compound & case & theory & remark & removal energy (at the easiest site found, with any ligands taken from the surface) [eV] \\
\hline
rearranged form of fluorinated α-Al2O3(1-102), with terminal F and bridging F, after adsorbing 3.3 HF per nm² & removal of one surface atom as H2O(g), surface area of 1.22 nm² per cell & rev-vdW-DF2//r²SCAN+rVV10 & not checked against measurements; a rebuilt layer, which a real surface needn't reach; an upper bound & 2.67 \\